With PET-MAD-S 1.6 (machine-learned potential), we obtain for cubic InCu4Sn intermetallic (F-43m, no. 216) a bulk modulus of 96 GPa.
Calculations on monoclinic Cu2ZnSiS3Se (Cm, no. 8) with GW (G0W0 from PBEsol) yield a calculated smallest direct gap of 1.815 eV.
Calculations on monoclinic NiBi2 intermetallic (C2/m, no. 12) (under 1.5 GPa) with DFT-r2SCAN yield a volume of 23.4 Å³/atom.
Calculations on cubic indium bismuth antimonide In4BiSb3 (P-43m, no. 215) (uniaxially strained by +1.6% along [001]) with CAM-B3LYP yield a volume of 35.5 Å³/atom.
Calculations on cubic Rh3Ir intermetallic (Pm-3m, no. 221) with DFT-r2SCAN (remark: without LO-TO splitting) yield a highest zone-center phonon frequency of 227 cm-1.
With DFT-r2SCAN, we obtain for Ag3PS4 (P-43m) a formation energy of -0.23 eV/atom.
With SevenNet-l3i5 (machine-learned potential), we obtain for cubic TaNiCu4 intermetallic (F-43m, no. 216) (remark: without LO-TO splitting) a highest zone-center phonon frequency of 411 cm-1.
Calculations on trigonal hafnium zirconium oxide Hf5ZrO3 (P31m, no. 157) with DFT-PBEsol yield a density of states within about 0.2 eV of the Fermi level of 0.263 states/eV per atom, a shear modulus (Hill average) of 106.7 GPa, a Young's modulus (Hill average) of 268.7 GPa, an elastic constant C11 of 333.3 GPa, an elastic constant C12 of 103.1 GPa and an elastic constant C13 of 122.0 GPa.
With DFT-PBEsol, we obtain for rhombohedral yttrium scandium aluminum oxide YScAl2O6 (R-3, no. 148) a static dielectric constant of 15.7.
With rVV10, we obtain for rhombohedral LaH2Br (R-3m, no. 166) a hole mass (harmonic mean over directions) of 0.626 m_e, a shear modulus (Hill average) of 21.39 GPa, a Young's modulus (Hill average) of 53.60 GPa, an elastic constant C11 of 105.0 GPa and an elastic constant C12 of 29.90 GPa.
With DFT (LDA), we obtain for rhombohedral indium gallium aluminum phosphide In2Ga2AlP5 (R3m, no. 160) a formation energy of -0.35 eV/atom.
Calculations on monoclinic Mo3S3Se2Te (Cm, no. 8) (-0.75% equibiaxial strain in (001)) with r2SCAN+D3(BJ) yield a calculated smallest direct gap of 1.435 eV.
With DFT-PBEsol, we obtain for HfZr5In3N3 (Cm) a density of states within about 0.4 eV of the Fermi level of 0.402 states/eV per atom, a shear modulus (Hill average) of 86.80 GPa, a Young's modulus (Hill average) of 216.8 GPa, a Poisson's ratio (Hill average) of 0.249, a longitudinal speed of sound in a polycrystal of 5.582 km/s and a transverse speed of sound in a polycrystal of 3.227 km/s.
Calculations on orthorhombic gallium aluminum antimonide Ga5Al3Sb8 (Amm2, no. 38) with TM (remark: doubtful) yield a mean electron effective mass of 0.14 m_e.
Calculations on trigonal lithium rhodium telluride LiRhTe2 (P-3m1, no. 164) with PET-OMat-S (machine-learned potential) yield a shear modulus (Hill average) of 27.11 GPa, a Young's modulus (Hill average) of 69.12 GPa, an elastic constant C11 of 118.5 GPa, an elastic constant C12 of 47.48 GPa, an elastic constant C13 of 34.44 GPa and an elastic constant C33 of 47.62 GPa.
Calculations on orthorhombic ScSi (scandium monosilicide) (Pnma, no. 62) with DFT (LDA) yield a volume of 17.1 Å³/atom.